Calculated properties

r2SCAN molecular dynamics gives the recoil ejection of O from the surface of fluorinated bixbyite Y₂O₃(111) (3.1 bridging F nm⁻²) (1.94 nm² slab at 0 K, O launched at 10.79 eV along the outward normal from 0.55 Å below the top atom, 3 bonds to substrate Y, single run) a rise of the O (at 4.78 fs) of 0.54 Å, a rise of the O (at 9.93 fs) of 1.07 Å, a rise of the O (at 14.83 fs) of 1.52 Å, a rise of the O (at 21.88 fs) of 2.04 Å, a rise of the O (at 30.25 fs) of 2.57 Å and a rise of the O (at 38.07 fs) of 3.01 Å.
r2SCAN molecular dynamics predicts that the recoil ejection of O from the surface of chlorinated m-HfO₂(-111) with 2.3 terminal Cl and 6.9 bridging Cl per nm² (1.31 nm² slab at 0 K, O launched at 13.65 eV along the outward normal from 3.14 Å below the top atom, 4 bonds to substrate Hf, single run) has a rise of the O (at 96.44 fs) of 6.51 Å.
r2SCAN molecular dynamics gives the recoil ejection of O from the surface of rearranged form of fluorinated wurtzite ZnO(10-10), with F (1.34 nm² slab at 0 K, O launched at 7.284 eV along the outward normal from 1.73 Å below the top atom, 3 bonds to substrate Zn, single run) a rise of the O (at 91 fs) of 3.50 Å.
r2SCAN molecular dynamics gives the recoil ejection of O from the surface of bare α-Al2O3(0001) (kick 50° from the outward normal at a random open azimuth to the O atom, which has 3 O-Al bonds to the surface and lies 0.14 Å below the highest atom, 1.37 nm² cell at 0 K, one trajectory after a recoil of 15.08 eV) a rise of the O (at 6.21 fs) of 0.53 Å, a rise of the O (at 12.51 fs) of 1.03 Å, a rise of the O (at 19.26 fs) of 1.52 Å, a rise of the O (at 26.87 fs) of 2.04 Å, a rise of the O (at 35.14 fs) of 2.57 Å and a rise of the O (at 42.84 fs) of 3.03 Å.